DFT results

The (100) surface of IrNi4 (I4/m) (8.4 Å film) was studied in optPBE-vdW, where its magnetic moment equals 0.54 Bohr magnetons per atom.